First-principles data

Task: estimate the r2SCAN result for an unsupported 0.76-nm-thick nanosheet with (100) faces, made of Rh [Fm$\bar{3}$m, No. 225] (4 atomic layers, with 6.9 H atoms/nm² adsorbed in an ordered layer on the top face) (remark: magnetic here, unlike the bulk, perhaps spuriously).
Answer: H height above the topmost atom of the film 1.12 Å and d$_{min}$(H_ads–Rh) 1.75 Å

Q: What does r2SCAN give for a free-standing 1.18 nm thick (001) film of NbAs [I41md] (8 atomic layers, unlike faces with the top one Nb-terminated, with 8.3 H atoms/nm² adsorbed in an ordered layer on the top face) (remark: magnetic here, unlike the bulk, perhaps spuriously)?
A: The H height above the topmost atom of the film is 1.14 Å and the d$_{min}$(H_ads–Nb) is 2.08 Å.